r2SCAN meta-GGA gives polar orthorhombic HfO2 (space group 29) with a cation-site Ti fraction of 12.5% (fully relaxed (zero stress), one Hf28Ti4O64 SQS realization, single ferroelectric domain, Voigt axes 1 ∥ long lattice vector and 3 ∥ P counted from fluorite) (remark: not checked against measurements) a second-order elastic constant C44 of 88 GPa, a second-order elastic constant C55 of 74 GPa and a second-order elastic constant C66 of 124 GPa. r2SCAN molecular dynamics predicts that the recoil ejection of CH3 from the surface of Si(111), with one CH3 on each top Si atom (kick along the outward normal to the group CH3 as a whole, which has 1 C-Si bond to the surface and whose C lies 0.40 Å below the highest atom, 1.15 nm² cell at 0 K) (remark: not checked against measurements) has an estimated outward kinetic energy of the ejected CH3 after a recoil of 3.687 eV of 0.09 eV, an estimated outward kinetic energy of the ejected CH3 after a recoil of 3.763 eV of 0.17 eV, an estimated outward kinetic energy of the ejected CH3 after a recoil of 4.24 eV of 0.67 eV and an estimated outward kinetic energy of the ejected CH3 after a recoil of 5.133 eV of 1.72 eV. B3LYP-D4/C-PCM predicts that the first transition state in the aqueous cleavage of the Si-Ge bond of SiH2(GeH3)-GeH3 (a cluster model of SiGe) by HO2⁻ (keeping its O-O bond) (3 further explicit waters, etchant at 1 mol/L, associative path; at this point: Si-O forms) has a r(Si–Ge_leaving) of 2.395 Å, an imaginary frequency magnitude of 80 cm^-1, a length of the partially formed Si-O bond of 2.286 Å and an angle between the forming bond and the leaving-group bond of 81 degrees. r2SCAN+rVV10 with HSE06 band edges gives interstitial Cr (Cr_i) in zinc-blende ZnTe (remark: a lower state may be missing; a charge may not be stable) an upper limit of the stable charge-state range of 2 e. rev-vdW-DF2 gives Ga_S point defect in suspended monolayer GaS (remark: not checked against measurements) an E_form of the neutral defect relative to elemental solid Ga and α-S of 3.58 eV, a zero-charge formation energy in Ga-rich growth conditions of 2.30 eV and a zero-charge formation energy in S-rich growth conditions of 4.86 eV. ωB97X-D3(BJ) predicts that gaseous SbH2(SiMe3)⁻ (doublet, anion of: dihydrido(trimethylsilyl)antimony) (remark: the ion is at best metastable) has a centre-to-ligand Sb–H distance of 1.895 Å, an internuclear separation R(Sb–Si) of 2.502 Å, a H–Sb–H valence angle of 136 degrees, a smallest hydrogen–antimony–silicon angle of 82 degrees and a widest H–Sb–Si angle of 83 degrees. r2SCAN+rVV10 predicts that SiMe3(OH) adsorbed on hydroxylated monoclinic ZrO2(-111), with 4.5 bridging OH per nm² (adsorbed without dissociation, 0.75/nm²) (remark: at best metastable, as a reacted form is lower in r2SCAN+rVV10; a bond of the surface opens) has a substrate deformation energy E_def,sub of 0.48 eV, a ΔE_def of the adsorbate of 0.37 eV, an interaction energy between the deformed adsorbate and the deformed surface of -2.33 eV and a nonlocal dispersion contribution to the adsorption energy of -0.39 eV. PBE0-D3(BJ)//ωB97X-D3(BJ) gives electron-impact cracking of WO2Cl gas to WOCl⁺ + O + 2e⁻ (remark: not checked against measurements) a reaction threshold energy from thermochemistry at 0 K of 15.46 eV. rev-vdW-DF2 predicts that an ordered monolayer of the phosphonic acid C10H6F17O3P (R-PO(OH)2 → RPO3H* + H*, R = 1H,1H,2H,2H-perfluorodecyl, H* on a surface anion) on bare Cu2O(111) (2.15 molecules per nm², 2 per cell) (remark: not checked against measurements; a non-stoichiometric surface may be more stable; a proton has passed between the heads, so the equation gives their average form; includes a rearrangement of the surface) has a reaction energy per molecule relative to the uncoated surface and gas-phase molecules (negative = favorable) of -2.88 eV and a ΔE_rxn per unit area (vs uncoated surface + gas, negative if exothermic) of -6.2 eV/nm². ωB97X-D3(BJ) predicts that the transition state of the gas-phase reaction MoO2Br2 + SiH(OSiH3)3 → MoH(O)(OSi(OSiH3)3)Br2 (singlet path; second reactant: a molecular model of a hydride; surface modeled: silica) has a breaking Si–H bond length of 1.69 Å, a MBO(Si–H) for the breaking bond of 0.36, a r_Mo–H (forming bond) of 1.78 Å, a Mayer bond order of the incipient Mo···H bond of 0.54, a r_Si–O (forming bond) of 1.97 Å and a Mayer bond order of the incipient Si···O bond of 0.53. r2SCAN with a full core hole gives an O atom (of a hydroxyl; neighbours Zn at 1.98 Å (which has 4 O), Zn at 2.05 Å (4 O), Zn at 2.06 Å (4 O); H at 0.989 Å; 0.99 Å from the defect) at interstitial H (charge +1; as a hydroxyl; nearest metals Zn at 2.3 Å, Zn at 2.4 Å, Zn at 2.8 Å, In at 2.9 Å and Zn at 2.9 Å) in amorphous In-Ga-Zn-O (In:Ga:Zn = 4:2:3) (1 eV line broadening, absolute energy scale set by the measured peak of ZnO) (remark: not checked against measurements; a learned potential made the glass) an O K-edge XANES peak height (absolute cross section, peak 1 of 2) of 1.50 Mb and a X-ray absorption cross-section σ at the 2nd of 2 O K-edge peaks of 0.48 Mb. ωB97X-D3(BJ) gives gaseous Hf(NEtMe)3⁻ (singlet, anion of: tris(ethylmethylamido)hafnium) (remark: more diffuse functions might bind the anion more) a vibrational zero-point energy of 8.933 eV.